MoPd6Zn (P4/mmm, tetragonal) was studied in r2SCAN-L, where its electronic density of states near the Fermi level (within about 0.2 eV) equals 0.541 states/eV per atom.
ZrTiMoCu (F-43m) was studied in HSE06, where its electronic density of states near the Fermi level (within about 0.2 eV) equals 0.632 states/eV per atom and its Fermi velocity averaged over the Fermi surface equals 4.041 10⁵ m/s.
Within LDA, AuCu2 (Immm, orthorhombic) (using the Pd2Au cell parameters) is found to have an electronic density of states near the Fermi level (within about 0.2 eV) of 0.312 states/eV per atom and a Fermi velocity averaged over the Fermi surface of 9.540 10⁵ m/s.
Within PBEsol, ordered Ge0.75Sn0.25Te (I-42m, tetragonal) is found to have an electronic density of states near the Fermi level (within about 0.2 eV) of 0.454 states/eV per atom.
Within rev-vdW-DF2, Ag2Hf (P4/nmm, tetragonal) (under an applied pressure of 5 GPa) is found to have an electronic density of states near the Fermi level (within about 0.2 eV) of 0.360 states/eV per atom.
Ca2LaNiSr (P4/mmm, tetragonal) ((100)-plane biaxial strain: -0.75%) was studied in r²SCAN, where its electronic density of states near the Fermi level (within about 0.2 eV) equals 0.718 states/eV per atom, its E_strain equals 0.815 meV/atom and its mean biaxial stress (tension positive) equals -0.484 GPa.
Within vdW-DF-cx, LuPd2Sn (Fm-3m, cubic) (+0.75% shear, axes [001] and [110]) is found to have an electronic density of states near the Fermi level (within about 0.2 eV) of 0.441 states/eV per atom, a Fermi velocity averaged over the Fermi surface of 5.764 10⁵ m/s, an E_strain of 0.158 meV/atom and a shear component of the stress tensor of 0.376 GPa.
Within r²SCAN, AuGa3Ge2Mg3 (P-62m, hexagonal) is found to have an electronic density of states near the Fermi level (within about 0.2 eV) of 0.236 states/eV per atom.